DFT results

At the optB88-vdW level, Ag on the Os site (Ag_Os) in Os2B3 (P63/mmc, No. 194) (1/16 substitution) (remark: doubtful: it includes the strain energy of another functional's geometry) shows a substitution energy of 3.68 eV. According to GGA-PBEsol, P substituting for O in Li2O (P42/mnm) (1 in 8) has a substitution energy of 6.15 eV. At the SevenNet-0 (machine-learned potential) level, B on the C site (B_C) in ZrTiCSe (P63mc, No. 186) (1/8 substitution) shows a substitution energy of 0.00 eV. According to DFT-LDA, As on the Si site (As_Si) (site 3 of 5) in VCoNi3Si7 (Amm2, No. 38) (1/14 substitution) (remark: doubtful: it includes the strain energy of another functional's geometry) has a substitution energy of 0.90 eV. At the PBEsol+D3(BJ) level, Se substituting for N (2-fold site) in CaN6 (Fddd) (1 in 36) (remark: doubtful: it includes the strain energy of another functional's geometry) shows a substitution energy of 3.89 eV. At the SevenNet-0+D3(BJ) (machine-learned potential) level, C on the N site (C_N) (next to 5 In and 1 Sc) in ScInN2 (Pmma, No. 51) (1/16 substitution) shows a substitution energy of 1.78 eV. According to DFT-LDA, Mg on the Bi site (Mg_Bi) in Bi2OS2 (Ibam, No. 72) (1/12 substitution) (remark: doubtful: it includes the strain energy of another functional's geometry) has a substitution energy of -1.22 eV. At the MACE-MPA-0 (machine-learned potential) level, Pb on the B site (Pb_B) in c-boron nitride (1/27 substitution) shows a substitution energy of 13.24 eV. According to HSE06 hybrid DFT, Li on the Pd site (Li_Pd) in Ba4Pd3 (I-43d, No. 220) (1/12 substitution) (remark: doubtful: it includes the strain energy of another functional's geometry) has a substitution energy of 1.76 eV. At the GGA-PBEsol level, Mg on the Ag site (Mg_Ag) (next to 10 Ag and 2 Al) in Ag2Al (P2/m, No. 10) (1/16 substitution) shows a substitution energy of -0.38 eV. At the r²SCAN+SOC level, Mo on the W site (Mo_W) (site 2 of 2) in Ta2W3C5 (Cm, No. 8) (1/9 substitution) shows a substitution energy of -0.04 eV. At the r2SCAN meta-GGA level, B on the C site (B_C) (site 1 of 2) in Hf8C3N4 (C2/m, No. 12) (1/6 substitution) shows a substitution energy of 0.94 eV. At the r²SCAN+rVV10+SOC level, Ti on the Zr site (Ti_Zr) in Zr2Pd9Ge (P4/mmm, No. 123) (1/4 substitution) shows a substitution energy of 0.78 eV. According to PET-OMat-S+D3(BJ) (machine-learned potential), Pb on the In site (Pb_In) in Li2InAlSe4 (I-42m, No. 121) (1/4 substitution) has a substitution energy of 1.14 eV. According to GGA-PBEsol, Si on the Al site (Si_Al) (site 2 of 5) in Ga3Al5P5Sb3 (Pmm2, No. 25) (1/10 substitution) (remark: doubtful) has a substitution energy of 1.23 eV. According to r2SCAN meta-GGA, Cu on the Au site (Cu_Au) in Nb3Au (P4/mmm, No. 123) (1/8 substitution) has a substitution energy of 0.73 eV. According to HSE06 hybrid DFT, Si on the Ga site (Si_Ga) (7-fold site) in Ca3Ni3Ga8 (P-1, No. 2) (1/16 substitution) has a substitution energy of 0.17 eV. At the SevenNet-l3i5 (machine-learned potential) level, Bi substituting for Ag (site 2 of 2) in Ag3PSe4 (Pmn21) (1 in 12) shows a substitution energy of -0.02 eV. At the HSE06 hybrid DFT level, Ga on the Hg site (Ga_Hg) in MgCdHg2Te4 (I-42m, No. 121) (1/8 substitution) (remark: doubtful: it includes the strain energy of another functional's geometry) shows a substitution energy of 0.54 eV. At the r²SCAN+rVV10 level, Pt on the Pd site (Pt_Pd) in L12 Pd3Sn (Pm-3m, No. 221) (1/24 substitution) shows a substitution energy of 0.10 eV. At the HSE06 hybrid DFT level, Sb on the Mg site (Sb_Mg) in wurtzite magnesium selenide (1/24 substitution) shows a substitution energy of 4.31 eV. According to r2SCAN meta-GGA, Sc on the Sn site (Sc_Sn) in ilmenite-type calcium stannate (1/8 substitution) has a substitution energy of -2.25 eV. At the SCAN+rVV10 level, Re on the Nb site (Re_Nb) in A15 Nb3Si (Pm-3n, No. 223) (1/24 substitution) shows a substitution energy of -0.36 eV. At the r2SCAN meta-GGA level, Ti on the Ir site (Ti_Ir) in NbIr3 (Pm-3m, No. 221) (1/24 substitution) shows a substitution energy of 0.12 eV.